Computed values

When Mo (bcc) sigma-5 (210)[001] symmetric tilt boundary containing F (one segregated atom for every 0.89 nm² of boundary) is calculated with r2SCAN (remark: not checked against measurements), the free-surface segregation energy, ΔE_seg^FS, relative to substitutional solute in bulk Mo, with the solute where cleavage leaves it (negative = segregation favored) is -5.14 eV.